Calculations on C2H4* on tetragonal MoSi2(110) (Mo/Si termination) with detailed balance with unit sticking on rev-vdW-DF2 (remark: this method missed its lab check on binding energies) yield a log10 of the desorption rate constant in s⁻¹ (200 °C) of 4.3, a log10 of the desorption rate constant in s⁻¹ (300 °C) of 6.6 and a log10 of the desorption rate constant in s⁻¹ (400 °C) of 8.2.
With detailed balance with unit sticking on rev-vdW-DF2, we obtain for F(ads) as an atomic adsorbate on Si-terminated NbSi2(10-12) (remark: this method missed its lab check on binding energies) a log10 of the desorption rate constant in s⁻¹ (200 °C) of -39.6, a log10 of the desorption rate constant in s⁻¹ (300 °C) of -30.1 and a log10 of the desorption rate constant in s⁻¹ (400 °C) of -23.5.
Calculations on iPr-dad adsorbed on Co/Si-terminated CoSi(100) (iPr-dad: 1,4-diisopropyl-1,4-diazabutadiene) with detailed balance with unit sticking on optB88-vdW//rev-vdW-DF2 (remark: the same calculation in rev-vdW-DF2 missed its lab check on binding energies) yield a log10 of the desorption rate constant in s⁻¹ (200 °C) of -8.7, a log10 of the desorption rate constant in s⁻¹ (300 °C) of -3.7 and a log10 of the desorption rate constant in s⁻¹ (400 °C) of -0.2.
With detailed balance with unit sticking on RPBE//rev-vdW-DF2, we obtain for CH2CCH2 on Mo(111) (remark: the same calculation in rev-vdW-DF2 missed its lab check on binding energies) a log10 of the desorption rate constant in s⁻¹ (200 °C) of -0.5, a log10 of the desorption rate constant in s⁻¹ (300 °C) of 2.6 and a log10 of the desorption rate constant in s⁻¹ (400 °C) of 4.8.